First-principles data

1. Mn3B4 (Immm): r²SCAN net magnetic moment μ 1.0 μB per atom
2. tetragonal Sc2Si2O7 (P4_32_12): r²SCAN net magnetic moment μ 0.0 μB per atom
3. trigonal Nb3AlC2 (P-3m1): LDA net magnetic moment μ 0.0 μB per atom
4. trigonal LiMgZn2AlSe5 (P3m1): r²SCAN net magnetic moment μ 0.0 μB per atom
5. monoclinic Cs3Ga3Te2S4 (C2/c): r²SCAN net magnetic moment μ 0.0 μB per atom
6. smithite (AgAsS2): r²SCAN+rVV10 net magnetic moment μ 0.0 μB per atom
7. BaNiO2 (Pnma): r²SCAN net magnetic moment μ 0.0 μB per atom
8. Hf3Ti3C2N3 (Cm): r²SCAN net magnetic moment μ 0.0 μB per atom
9. monoclinic RbSc3O5 (C2/m): r²SCAN+rVV10 net magnetic moment μ 0.0 μB per atom
10. GdHg11PSe4S7 (Pc): r²SCAN+rVV10 (remark: the magnetic order is undecided) net magnetic moment μ 0.0 μB per atom
11. cubic Yb6Cu22Al (Fm-3m): r²SCAN net magnetic moment μ 0.0 μB per atom
12. hexagonal RuOs3 (P-6m2): r²SCAN net magnetic moment μ 0.0 μB per atom